With ωB97X-D3(BJ), we obtain for gaseous dmap⁺ (singlet, rearranged, cation of: 1-dimethylamino-2-propoxyl radical) a q_Hirshfeld(O) of -0.20 e.